Calculated properties

Compound & Symmetry & Theory & Volumetric mass density [g/cm³] \\
\hline
FrRbHfF₆ & F-43m & r2SCAN & 5.18 \\